Computed values

compound  space group  theory  E_hull [meV atom⁻¹]  atomisation energy per atom [eV atom⁻¹]  crystal density [g/cm³]  formation energy with SOC [eV atom⁻¹]
Rb2UZrO6  Fm-3m  r2SCAN  30  6.05  6.56  -3.108